DFT results

With AMSET without the carriers' screening of phonons (r2SCAN's bands fitted to HSE06's, with spin-orbit coupling), we obtain for CsGaSe3 (space group P21/c, monoclinic) a share of polar phonons in the pure crystal's scattering of holes at 900 K of 99 %, a ratio of the best axis's peak power factor with holes at 900 K by AMSET to the worst axis's at that doping of 5.8, a peak power factor with holes at 900 K by AMSET along the best axis of 1.4 μW/(cm K²), a conductivity with 10¹⁹ holes per cm³ at 900 K by AMSET of 1 S/cm and a mobility with 10¹⁹ holes per cm³ at 900 K by AMSET of 0.0 cm²/(V s).
Calculations on MgGeP2 (space group I-42d) with AMSET without the carriers' screening of phonons (r2SCAN's bands fitted to HSE06's, with spin-orbit coupling) yield a share of polar phonons in the pure crystal's scattering of holes at 900 K of 88 %, a ratio of the best axis's peak power factor with holes at 900 K by AMSET to the worst axis's at that doping of 1.1, a peak power factor with holes at 900 K by AMSET along the best axis of 25.6 μW/(cm K²), a conductivity with 10¹⁹ holes per cm³ at 900 K by AMSET of 28 S/cm and a mobility with 10¹⁹ holes per cm³ at 900 K by AMSET of 17 cm²/(V s).
With AMSET without the carriers' screening of phonons (r2SCAN's bands fitted to HSE06's, with spin-orbit coupling), we obtain for Sr3As4 (space group Fdd2, orthorhombic) a share of polar phonons in the pure crystal's scattering of holes at 900 K of 95 %, a ratio of the best axis's peak power factor with holes at 900 K by AMSET to the worst axis's at that doping of 4.2, a peak power factor with holes at 900 K by AMSET along the best axis of 9.5 μW/(cm K²), a conductivity with 10¹⁹ holes per cm³ at 900 K by AMSET of 4 S/cm and a mobility with 10¹⁹ holes per cm³ at 900 K by AMSET of 2 cm²/(V s).
Calculations on CuTaS3 (space group Pnma, orthorhombic) with AMSET without the carriers' screening of phonons (r2SCAN's bands fitted to HSE06's, with spin-orbit coupling) yield a share of polar phonons in the pure crystal's scattering of holes at 900 K of 94 %, a ratio of the best axis's peak power factor with holes at 900 K by AMSET to the worst axis's at that doping of 7.5, a peak power factor with holes at 900 K by AMSET along the best axis of 43.7 μW/(cm K²), a conductivity with 10¹⁹ holes per cm³ at 900 K by AMSET of 7 S/cm and a mobility with 10¹⁹ holes per cm³ at 900 K by AMSET of 4 cm²/(V s).
With AMSET without the carriers' screening of phonons (r2SCAN's bands fitted to HSE06's, with spin-orbit coupling), we obtain for Zn3Se2S (space group Cc) a share of polar phonons in the pure crystal's scattering of holes at 900 K of 94 %, a ratio of the best axis's peak power factor with holes at 900 K by AMSET to the worst axis's at that doping of 1.2, a peak power factor with holes at 900 K by AMSET along the best axis of 15.3 μW/(cm K²), a conductivity with 10¹⁹ holes per cm³ at 900 K by AMSET of 11 S/cm and a mobility with 10¹⁹ holes per cm³ at 900 K by AMSET of 7 cm²/(V s).
Calculations on Zn5TeSe4 (space group I-4m2, tetragonal) with AMSET without the carriers' screening of phonons (r2SCAN's bands fitted to HSE06's, with spin-orbit coupling) yield a share of polar phonons in the pure crystal's scattering of holes at 900 K of 91 %, a ratio of the best axis's peak power factor with holes at 900 K by AMSET to the worst axis's at that doping of 14.4, a peak power factor with holes at 900 K by AMSET along the best axis of 23.2 μW/(cm K²), a conductivity with 10¹⁹ holes per cm³ at 900 K by AMSET of 11 S/cm and a mobility with 10¹⁹ holes per cm³ at 900 K by AMSET of 7 cm²/(V s).
Calculations on Na2ZnSiTe4 (space group I-42m, tetragonal) with AMSET without the carriers' screening of phonons (r2SCAN's bands fitted to HSE06's, with spin-orbit coupling) yield a share of polar phonons in the pure crystal's scattering of holes at 900 K of 97 %, a ratio of the best axis's peak power factor with holes at 900 K by AMSET to the worst axis's at that doping of 1.2, a peak power factor with holes at 900 K by AMSET along the best axis of 11.1 μW/(cm K²), a conductivity with 10¹⁹ holes per cm³ at 900 K by AMSET of 8 S/cm and a mobility with 10¹⁹ holes per cm³ at 900 K by AMSET of 5 cm²/(V s).
Calculations on MgAl2SiN4 (space group I-42m, tetragonal) with AMSET without the carriers' screening of phonons (r2SCAN's bands fitted to HSE06's, with spin-orbit coupling) yield a share of polar phonons in the pure crystal's scattering of holes at 900 K of 81 %, a ratio of the best axis's peak power factor with holes at 900 K by AMSET to the worst axis's at that doping of 1.1, a peak power factor with holes at 900 K by AMSET along the best axis of 6.9 μW/(cm K²), a conductivity with 10¹⁹ holes per cm³ at 900 K by AMSET of 1 S/cm and a mobility with 10¹⁹ holes per cm³ at 900 K by AMSET of 1 cm²/(V s).
With AMSET without the carriers' screening of phonons (r2SCAN's bands fitted to HSE06's, with spin-orbit coupling), we obtain for Al2SiTe (space group I-42d, tetragonal) a share of polar phonons in the pure crystal's scattering of holes at 900 K of 84 %, a ratio of the best axis's peak power factor with holes at 900 K by AMSET to the worst axis's at that doping of 1.1, a peak power factor with holes at 900 K by AMSET along the best axis of 44.4 μW/(cm K²), a conductivity with 10¹⁹ holes per cm³ at 900 K by AMSET of 45 S/cm and a mobility with 10¹⁹ holes per cm³ at 900 K by AMSET of 28 cm²/(V s).
With AMSET without the carriers' screening of phonons (r2SCAN's bands fitted to HSE06's, with spin-orbit coupling), we obtain for Ba3(BO3)As (space group P63/mmc, hexagonal) a share of polar phonons in the pure crystal's scattering of holes at 900 K of 96 %, a ratio of the best axis's peak power factor with holes at 900 K by AMSET to the worst axis's at that doping of 16.0, a peak power factor with holes at 900 K by AMSET along the best axis of 13.3 μW/(cm K²), a conductivity with 10¹⁹ holes per cm³ at 900 K by AMSET of 4 S/cm and a mobility with 10¹⁹ holes per cm³ at 900 K by AMSET of 2 cm²/(V s).
Calculations on Sr3(BO3)As (space group P63/mmc, hexagonal) with AMSET without the carriers' screening of phonons (r2SCAN's bands fitted to HSE06's, with spin-orbit coupling) yield a share of polar phonons in the pure crystal's scattering of holes at 900 K of 94 %, a ratio of the best axis's peak power factor with holes at 900 K by AMSET to the worst axis's at that doping of 8.9, a peak power factor with holes at 900 K by AMSET along the best axis of 8.1 μW/(cm K²), a conductivity with 10¹⁹ holes per cm³ at 900 K by AMSET of 1 S/cm and a mobility with 10¹⁹ holes per cm³ at 900 K by AMSET of 1 cm²/(V s).
Calculations on AgZn2AlTe4 (space group I-42m, tetragonal) with AMSET without the carriers' screening of phonons (r2SCAN's bands fitted to HSE06's, with spin-orbit coupling) yield a share of polar phonons in the pure crystal's scattering of holes at 900 K of 91 %, a ratio of the best axis's peak power factor with holes at 900 K by AMSET to the worst axis's at that doping of 1.0, a peak power factor with holes at 900 K by AMSET along the best axis of 18.0 μW/(cm K²), a conductivity with 10¹⁹ holes per cm³ at 900 K by AMSET of 30 S/cm and a mobility with 10¹⁹ holes per cm³ at 900 K by AMSET of 19 cm²/(V s).
With AMSET without the carriers' screening of phonons (r2SCAN's bands fitted to HSE06's, with spin-orbit coupling), we obtain for BaTeS3 (space group Pnma, orthorhombic) a share of polar phonons in the pure crystal's scattering of holes at 900 K of 99 %, a ratio of the best axis's peak power factor with holes at 900 K by AMSET to the worst axis's at that doping of 2.9, a peak power factor with holes at 900 K by AMSET along the best axis of 6.5 μW/(cm K²), a conductivity with 10¹⁹ holes per cm³ at 900 K by AMSET of 1 S/cm and a mobility with 10¹⁹ holes per cm³ at 900 K by AMSET of 1 cm²/(V s).
With AMSET without the carriers' screening of phonons (r2SCAN's bands fitted to HSE06's, with spin-orbit coupling), we obtain for natisite-type Na2TiGeO5 a share of polar phonons in the pure crystal's scattering of holes at 900 K of 98 %, a ratio of the best axis's peak power factor with holes at 900 K by AMSET to the worst axis's at that doping of 31.0, a peak power factor with holes at 900 K by AMSET along the best axis of 1.8 μW/(cm K²), a conductivity with 10¹⁹ holes per cm³ at 900 K by AMSET of 0.00 S/cm and a mobility with 10¹⁹ holes per cm³ at 900 K by AMSET of 0.0 cm²/(V s).
With AMSET without the carriers' screening of phonons (r2SCAN's bands fitted to HSE06's, with spin-orbit coupling), we obtain for BaZn2Si2O7 (space group Cmcm) a share of polar phonons in the pure crystal's scattering of holes at 900 K of 100 %, a ratio of the best axis's peak power factor with holes at 900 K by AMSET to the worst axis's at that doping of 5.7, a peak power factor with holes at 900 K by AMSET along the best axis of 1.0 μW/(cm K²), a conductivity with 10¹⁹ holes per cm³ at 900 K by AMSET of 0.00 S/cm and a mobility with 10¹⁹ holes per cm³ at 900 K by AMSET of 0.0 cm²/(V s).